{"compound": "Nb2MoWS2Se6", "space_group": "Pm", "system": "2 + 2 superlattice", "method": "r2SCAN+rVV10", "mean distance from W to its 6 nearest neighbours [Å]": 2.521, "mean distance from Mo to its 6 nearest neighbours [Å]": 2.521}